Calculated properties

With r2SCAN+rVV10, we obtain for Al3C3Lu in P63/mmc, hexagonal a total magnetic moment per atom of 0.00 μ_B/atom. With Boltzmann equation in r2SCAN+U, we obtain for popovite (As2Cu5O10) (remark: without scattering by spins) a ratio of maximum to minimum directional lattice thermal conductivity at room temperature from the Boltzmann transport equation with r2SCAN+U of 2.00, a r2SCAN+U BTE phonon thermal conductivity κ_ph in the direction of poorest heat conduction at room temperature of 1.31 W/m·K, a κ_l,avg (300 K, phonon BTE, r2SCAN+U) of 1.88 W/m·K and a κ_l,avg at room temperature and grain size d = 50 nm from r²SCAN+U of 1.5 W/m·K. With r2SCAN, harmonic, we obtain for AsIn2Pt8 in P4/mmm, tetragonal a maximum phonon energy ħω_max (r²SCAN) of 236 cm⁻¹, a softest cell-doubling zone-boundary phonon in r2SCAN (imaginary frequencies given as negative) of 26 cm⁻¹, a high-to-low edge ratio of the lowest-lying vibrational band gap at the r2SCAN level (1 if no gap opens) of 1.08, a square root of the one-axis MSD of platinum atoms at 0 K calculated with the r²SCAN functional of 0.03097 angstrom, an average force constant of the Pt atoms from the r2SCAN meta-GGA of 147 N/m and a square root of the one-axis MSD of platinum atoms at 298 K calculated with the r²SCAN functional of 0.075 angstrom. With phonons at Γ and the response to a field (r2SCAN), we obtain for BaCaSn in Pnma, orthorhombic (temperature: 900, bands: hse06, carriers: electrons, doping: 19) a zero-frequency dielectric constant ε(0) given to AMSET of 26.0 and an effective polar optical phonon energy ħω_po of 15 meV. Calculations on As5CaTh4(0 1 0) in Immm, orthorhombic with DFT (r2SCAN) yield a γ_surf of 0.80 J/m2. Calculations on AgBHg2S4 in Pmn21, orthorhombic with DFT (r2SCAN) yield a volume per atom of 20.8 A^3/atom. Calculations on chromium(III) vanadate-III with r2SCAN, with HSE06's ε∞ yield a static dielectric constant κ of 9.0. Calculations on Ba3MgSn3 in Cmcm, orthorhombic with DFT (r2SCAN) (remark: the magnetic order is undecided) yield a total magnetic moment per atom of 0.06 μ_B/atom. Calculations on RaCuCdF7 in P21/c with r2SCAN+U yield a volume per atom of 14.3 A^3/atom. With AMSET without the carriers' screening of phonons (r2SCAN's bands fitted to HSE06's, with spin-orbit coupling), we obtain for Cd2SSe in P3m1, trigonal a ratio of POP to total scattering rate for holes in the pristine crystal at T = 600 K of 94 %, a p-type power factor anisotropy at 600 K (AMSET, best-axis peak over worst-axis value at the same doping) of 2.9, a maximum p-type power factor along the best axis at 600 K from AMSET of 7.7 μW/(cm K²), an AMSET-predicted p-type electrical conductivity at a carrier density of 10¹⁹ cm⁻³ and T = 600 K of 12 S/cm and a μ_h (p = 10¹⁹ cm⁻³, 600 K, AMSET) of 7 cm² V⁻¹ s⁻¹. Calculations on Al3Ge in Pm-3m, cubic with DFT (r2SCAN) yield a heat of formation of 0.17 eV/atom. Calculations on Ag2HfTe3 in C2/m with DFT (r2SCAN) yield a heat of formation of -0.53 eV/atom. Calculations on Ca3Se4Sn in P4/mmm, tetragonal with hybrid DFT (HSE06) yield a calculated E_g of 0.65 eV. With hybrid DFT (HSE06), we obtain for CaSn4Te5 in I4/mmm, tetragonal a total magnetic moment per atom of 0.00 μ_B/atom. With r2SCAN+rVV10, we obtain for AgCuSiTe4Zn in I-4, tetragonal a largest eigenvalue of κ_lat (r2SCAN, phonon BTE, T = 300 K) of 2.98 W/m·K. Calculations on MgGeAs2 in I-42d (bands: hse06, direction: fastest, kelvin: 600, field: 100, length: 50, height: 0.574) with ensemble Monte Carlo (on r2SCAN's valleys corrected by HSE06, with an input set by hand) (remark: with an input chosen by hand) yield an electron peak velocity v_peak at 600 K of 1.053 10⁷ cm/s, an E-field to attain 90% of max. electron velocity (600 K) of 9.1 kV/cm, a field of maximum electron drift velocity E_peak (T = 600 K) of 13 kV/cm, a percentage fall in electron velocity from its maximum on doubling the field at 600 K of 35 %, an electron drift velocity at 100 kV/cm and 600 K of 0.28 10⁷ cm/s and an average energy per electron at 600 K in an electric field of 100 kV/cm of 0.638 eV.